Simulation summary

formula; symmetry; case; theory; remark; result
triclinic lithium pertechnetate (LiTcO4); No. 2; -; r2SCAN; -; formation energy -1.79 eV/atom
GeWO4; P21/c; -; r2SCAN; -; formation energy -1.94 eV/atom
rhombohedral CdLa3NaO6; No. 167; -; HSE06; -; calculated least direct gap 5.26 eV
tetragonal Ru6Dy2CsGe4As2; No. 139; -; r2SCAN; -; "mean surface energy of the equilibrium shape 0.71 J/m²; share of the equilibrium shape on its main form of face 68 %; flatness of the equilibrium shape 4.56; elongation of the equilibrium shape 1; sphericity of the equilibrium shape 0.65; formation energy of a 5 nm particle -0.484 eV per atom"
tetragonal Y2CO; No. 141; (1 0 0) slab; r2SCAN; on (100), N next to Y, H to C and Y; "barrier to splitting adsorbed NH3 in r2SCAN 0.41 eV; transition-state energy for splitting NH3 in r2SCAN -0.34 eV"
TaNbIr5Zn2; C2/m; -; r2SCAN; -; "density 17.05 g/cm³; energy above competing phases 84 meV/atom; cohesive energy 6.41 eV/atom; states at Fermi level 0.35 per eV per atom"
monoclinic ZrPb3O8; No. 13; -; HSE06; -; formation energy -1.44 eV/atom
cubic Ru4WSc2Lu; No. 227; -; r2SCAN; -; bulk modulus 185 GPa
Ca2GdO3; P-3m1; -; r2SCAN; -; "shear modulus 83 GPa; Young's modulus 205 GPa"
Sc4GeSe2; Cmcm; -; r2SCAN; -; formation energy -1.32 eV/atom
W10Ge10Si9; I4/mmm; -; r2SCAN; -; magnetic moment 0.00 μB/atom
Ca3Sn2Se2S3; I4/mmm; -; r²SCAN+rVV10; -; magnetic moment 0.00 μB/atom